DFT results

compound & symmetry & system & theory & remark & result \\
\hline
bixbyite Y$_2$O$_3$ & - & Al$_{\mathrm{Y}}$–O$_{\mathrm{i}}$ center, charge +1, spin 1/2, on the Y site with 6 O at a mean 2.28 Å, about C1 symmetry, nucleus: Y with 7 O at 2.23 to 2.51 Å, 2.25 Å from the atom with the most spin & r2SCAN on HSE06 geometries & this charge is never the stable one & site spin magnetisation (Voronoi-cell integration) -0.012 electrons \\
4H-SiC & - & P$_{\mathrm{Si}}$–Ti$_{\mathrm{Si}}$ center, 4H polytype, charge 0, spin 1/2, on the quasi-cubic site of Si and the quasi-cubic site of Si, about C1 symmetry, nucleus: Si with 4 C at 1.84 to 1.91 Å, 3.02 Å from the atom with the most spin & DFT-HSE06 & - & site spin magnetisation (Voronoi-cell integration) 0.008 electrons; s-orbital spin population in the atom's PAW sphere 0.004 electrons; local p-channel spin population (PAW-sphere projection) 0.002 electrons; N$_d$↑ − N$_d$↓ in the atom's PAW sphere 0.002 electrons \\
hexagonal La2O3 & P-3m1 & Ge on La's site next to interstitial O, charge 0, spin 1/2, about C1 symmetry, nucleus: La with 8 O at 2.39 to 2.82 Å, 2.82 Å from the atom with the most spin, mean of 2 alike & DFT-HSE06 & this charge is never the stable one & site spin magnetisation (Voronoi-cell integration) -0.007 electrons; local p-channel spin population (PAW-sphere projection) -0.001 electrons; N$_d$↑ − N$_d$↓ in the atom's PAW sphere -0.003 electrons; f-orbital spin population in the atom's PAW sphere -0.001 electrons \\
c-Si & - & In$_{\mathrm{Si}}$–S$_{\mathrm{Si}}$ center, charge 0, spin 1/2, about C3v symmetry, nucleus: In with 3 Si at 2.52 Å and 1 S at 2.69 Å, part of the defect, 3.99 Å from the atom with the most spin & r2SCAN on HSE06 geometries & probably depends on the cell's size & site spin magnetisation (Voronoi-cell integration) 0.015 electrons \\
monoclinic HfO2 & P21/c & Zr on Hf's site next to interstitial O, charge -1, spin 1/2, about C1 symmetry, nucleus: Hf with 7 O at 2.05 to 2.24 Å, 3.18 Å from the atom with the most spin & DD-PBE0 on HSE06 geometries & this charge is never the stable one & site spin magnetisation (Voronoi-cell integration) -0.006 electrons \\
antiferrodistortive SrTiO$_3$ & - & point defect Ir$_{\mathrm{Ti}}$, charge 0, spin 1/2, about C1 symmetry, nucleus: Sr with 12 O at 2.65 to 2.87 Å, 3.38 Å from the atom with the most spin & PBEsol on HSE06 geometries & some of the distortion may be the host's own & site spin magnetisation (Voronoi-cell integration) 0.001 electrons \\
zircon-type HfSiO$_4$ & - & F$_{\mathrm{O}}$–P$_{\mathrm{Si}}$ center, charge +1, spin 1/2, about Cs symmetry, nucleus: Hf with 7 O at 2.09 to 2.26 Å and 1 F at 2.22 Å, 3.52 Å from the atom with the most spin & r2SCAN on HSE06 geometries & this charge is never the stable one & site spin magnetisation (Voronoi-cell integration) 0.012 electrons \\
O4 Si1 Zr1 & I4$_1$/amd & V$_{\mathrm{O}}$–V$_{\mathrm{O}}$ center, charge +1, spin 1/2, about C2v symmetry, nucleus: Si with 2 O at 1.65 Å, with the most spin & DFT-HSE06 & - & site spin magnetisation (Voronoi-cell integration) 0.360 electrons; s-orbital spin population in the atom's PAW sphere -0.005 electrons; local p-channel spin population (PAW-sphere projection) 0.081 electrons; N$_d$↑ − N$_d$↓ in the atom's PAW sphere 0.010 electrons \\
monoclinic ZrO$_2$ & - & Cl$_{\mathrm{O}}$–Nb$_{\mathrm{Zr}}$ center, charge +1, spin 1/2, on the O site with 3 Zr at a mean 2.09 Å, about C1 symmetry, nucleus: Zr with 7 O at 2.04 to 2.26 Å, 3.35 Å from the atom with the most spin & PBEsol on HSE06 geometries & - & site spin magnetisation (Voronoi-cell integration) 0.016 electrons \\
wurtzite AlN & - & O$_{\mathrm{N}}$–Zr$_{\mathrm{Al}}$ center, charge +1, spin 1/2, about Cs symmetry, nucleus: Zr with 4 N at 2.04 to 2.69 Å and 1 O at 2.20 Å, part of the defect and with the most spin & DD-PBE0 on HSE06 geometries & - & site spin magnetisation (Voronoi-cell integration) 0.644 electrons \\
anatase (TiO$_2$) & - & Y$_{\mathrm{Ti}}$–Y$_{\mathrm{Ti}}$ center, charge -1, spin 1/2, about C1 symmetry, nucleus: Y with 6 O at 2.09 to 2.37 Å, part of the defect, 2.37 Å from the atom with the most spin & DD-PBE0 on HSE06 geometries & - & site spin magnetisation (Voronoi-cell integration) -0.001 electrons \\
cubic GaAs & - & Sn$_{\mathrm{Ga}}$–V$_{\mathrm{As}}$ center, charge +1, spin 1/2, about Cs symmetry, nucleus: As with 4 Ga at 2.44 to 2.48 Å, 2.48 Å from the atom with the most spin, mean of 2 alike & DFT-HSE06 & this charge is never the stable one & site spin magnetisation (Voronoi-cell integration) 0.058 electrons; s-orbital spin population in the atom's PAW sphere 0.005 electrons; local p-channel spin population (PAW-sphere projection) 0.023 electrons; N$_d$↑ − N$_d$↓ in the atom's PAW sphere 0.002 electrons \\
tetragonal rutile SnO$_2$ & - & Ga$_{\mathrm{Sn}}$–In$_{\mathrm{Sn}}$ center, charge -1, spin 1/2, about Cs symmetry, nucleus: Sn with 6 O at 2.05 to 2.09 Å, 3.61 Å from the atom with the most spin & PBEsol on HSE06 geometries & - & site spin magnetisation (Voronoi-cell integration) -0.001 electrons \\
zinc-blende GaP & F-43m & Pd on Ga's site, charge 0, spin 3/2, about Td symmetry, nucleus: Pd with 4 P at 2.36 Å, part of the defect and with the most spin & DFT-HSE06 & the ground state is unsure & site spin magnetisation (Voronoi-cell integration) 0.918 electrons; s-orbital spin population in the atom's PAW sphere -0.004 electrons; local p-channel spin population (PAW-sphere projection) 0.069 electrons; N$_d$↑ − N$_d$↓ in the atom's PAW sphere 0.654 electrons \\
Ge-I & - & point defect Zn$_{\mathrm{i}}$, at the measured lattice, charge +1, spin 1/2, about Td symmetry, nucleus: Ge with 4 Ge at 2.45 to 2.51 Å and 1 Zn at 2.57 Å, 2.57 Å from the atom with the most spin, mean of 4 alike & DD-PBE0 on HSE06 geometries & probably depends on the cell's size & site spin magnetisation (Voronoi-cell integration) 0.020 electrons \\
α-Al2O3 & R-3c & Co on Al's site, charge +1, spin 1/2, about C3 symmetry, nucleus: Al with 6 O at 1.84 to 1.98 Å, 2.8 Å from the atom with the most spin, mean of 3 alike & PBEsol on HSE06 geometries & - & site spin magnetisation (Voronoi-cell integration) 0.001 electrons \\
sinoite (Si$_2$N$_2$O) & - & Al$_{\mathrm{Si}}$–Al$_{\mathrm{Si}}$ center, charge 0, spin 1, about C1 symmetry, nucleus: Si with 1 O at 1.61 Å and 3 N at 1.67 to 1.77 Å, 3.38 Å from the atom with the most spin & r2SCAN on HSE06 geometries & - & site spin magnetisation (Voronoi-cell integration) -0.010 electrons \\
β-Ga$_2$O$_3$ & - & Fe$_{\mathrm{Ga}}$–Zn$_{\mathrm{Ga}}$ center, charge +2, spin 3, on the Ga site with 4 O at a mean 1.84 Å and the Ga site with 6 O at a mean 2.00 Å, about C1 symmetry, nucleus: Fe with 6 O at 1.78 to 2.16 Å, part of the defect and with the most spin & PBEsol on HSE06 geometries & the ground state is unsure; not a gapped ground state in this method & site spin magnetisation (Voronoi-cell integration) 3.175 electrons \\
α-quartz SiO$_2$ & - & point defect Ir$_{\mathrm{i}}$, charge 0, spin 1/2, about C1 symmetry, nucleus: Si with 4 O at 1.61 to 1.63 Å, 2.67 Å from the atom with the most spin & DFT-HSE06 & - & site spin magnetisation (Voronoi-cell integration) -0.001 electrons \\
HfZrO4 & Pc & Ta on Hf's site next to a vacancy of O, polar orthorhombic phase, Hf and Zr in alternate (001) planes, charge 0, spin 1/2, on the O site with 2 Hf and 2 Zr at a mean 2.19 Å, about C1 symmetry, nucleus: Hf with 7 O at 2.04 to 2.25 Å, 3.51 Å from the atom with the most spin & DFT-HSE06 & - & site spin magnetisation (Voronoi-cell integration) 0.003 electrons; N$_d$↑ − N$_d$↓ in the atom's PAW sphere 0.002 electrons \\
tetragonal GeO$_2$ & - & Si$_{\mathrm{Ge}}$–V$_{\mathrm{Ge}}$ center, charge -3, spin 1/2, about C1 symmetry, nucleus: Si with 6 O at 1.76 to 1.81 Å, part of the defect, 1.8 Å from the atom with the most spin & DD-PBE0 on HSE06 geometries & - & site spin magnetisation (Voronoi-cell integration) -0.010 electrons \\
C & Fd-3m & Li on C's site, charge -2, spin 1/2, about C3v symmetry, nucleus: C with 3 C at 1.49 Å and 1 Li at 1.86 Å, with the most spin & r2SCAN on HSE06 geometries & - & site spin magnetisation (Voronoi-cell integration) 0.432 electrons \\
zinc-blende InP & F-43m & point defect Mn$_{\mathrm{In}}$, charge -1, spin 5/2, about Td symmetry, nucleus: P with 4 In at 2.55 to 2.57 Å, 6.43 Å from the atom with the most spin, mean of 12 alike & DD-PBE0 on HSE06 geometries & - & site spin magnetisation (Voronoi-cell integration) 0.007 electrons \\
zinc-blende Si$_{0.5}$Ge$_{0.5}$ & - & point defect Hg$_{\mathrm{Si}}$, an ordered alloy, charge +1, spin 3/2, about Td symmetry, nucleus: Ge with 4 Si at 2.40 Å, 6.08 Å from the atom with the most spin, mean of 12 alike & DD-PBE0 on HSE06 geometries & the ground state is unsure; probably depends on the cell's size; sensitive to the k-mesh & site spin magnetisation (Voronoi-cell integration) 0.032 electrons \\
β-Si$_3$N$_4$ & - & point defect Bi$_{\mathrm{Si}}$, charge 0, spin 1/2, about Cs symmetry, nucleus: Si with 4 N at 1.71 to 1.73 Å, 4.22 Å from the atom with the most spin, mean of 2 alike & DD-PBE0 on HSE06 geometries & this charge is never the stable one & site spin magnetisation (Voronoi-cell integration) 0.002 electrons \\